Bi1 La4 Pt5 (#83) (treated as non-magnetic) was studied in GGA-PBE, where its density equals 11.72 g/cm³, its cohesive energy equals 5.79 eV/atom and its states at Fermi level equals 0.49 per eV per atom.
nickel aluminum oxide (#160) was studied in r2SCAN+U, where its density equals 4.46 g/cm³ and its energy above competing phases equals 58 meV/atom. Measurements on NiAl2O4 (spinel, Fd-3m) find a density of 4.5 g/cm³ (X-ray density).
F3 Li1 (#119) was studied in GGA-PBE, where its volume equals 12.2 Å³ per atom.
AgClF (Cmmm) was studied in r2SCANh, where its formation energy equals -0.87 eV per atom.
C4 Na2 O8 Zn1 (#2) was studied in HSE, where its calculated least direct gap equals 5.16 eV and its density equals 2.35 g/cm³.
K2ReI6 (P21/c) was studied in GGA-PBE, where its formation energy equals -0.65 eV per atom.
Within PBEsol+DMFT at 600 K with a fixed double counting, paramagnetic, Cu3 O5 Sr2 (#65) (double counting: fixed, kelvin: 600) is found to have a mass enhancement by DMFT of 3.3, an electronic heat capacity coefficient γ by DMFT, per formula unit of 32.4 mJ/(mol K²), a paramagnet's largest lasting local moment along one axis by DMFT of 0.5 μB and a largest instantaneous local moment along one axis by DMFT of 0.85 μB.
Within r2SCAN+rVV10, NaNi2F6 (C2) is found to have a magnetic moment of 0.00 μB per atom.
Within HSE, Sr2MgOsO6 (I4/m) is found to have a calculated band gap of 0.15 eV.
Ca2 Cd1 O6 Te1 (#14) was studied in r²SCAN, where its shear modulus equals 58 GPa and its Young's modulus equals 151 GPa.
Br7 In3 Se1 (#156) was studied in r2SCAN+rVV10, where its volume equals 29.7 Å³ per atom.
Mo1 N2 V1 (#194) was studied in r²SCAN, where its density equals 7.88 g/cm³, its cohesive energy equals 5.90 eV/atom and its states at Fermi level equals 0.27 per eV per atom.